Simulation summary

An ordered monolayer of the phosphonic acid C11H25O3P (R-PO(OH)2 → RPO3H* + ½ H2, R = undecyl) on bare Co(0001) (4.76 molecules per nm², 1 per cell) was studied in optB88-vdW on rev-vdW-DF2 geometries (remark: not checked against measurements; uncertain by about 0.2 μB), where its adsorption-induced change in the spin magnetic moment of the ferromagnetic slab equals 0.0 μB per molecule.